Q: What does r2SCAN give for magnesium pyrovanadate (Mg₂V₂O₇) in P-1 (+1% strain along [010], no Poisson relaxation)?
A: The calculated smallest direct gap is 3.161 eV.